Q: What does DFT (PBEsol) give for a CsCl-type AgSc(110) slab (14.4 Å film)?
A: The WF is 3.67 eV.

Q: What does DFT (r2SCAN) give for the V_In[0] defect in rocksalt InP (32-atom cell)?
A: The average outward displacement of the defect's nearest neighbors is 0.147 angstrom and the greatest distance moved by any host atom is 0.147 angstrom.